Calculated properties

zinc-blende Si0.5Ge0.5, Au on the Si site (Au_Si), ordered alloy, lowest-energy configuration for each charge state | HSE06 (remark: the spin is unsure; it may have changed its form; not checked against measurements) | formation energy at -1% strain under [110] uniaxial stress relative to the unstrained crystal, charge state 0, energetically most favourable orientation -81 meV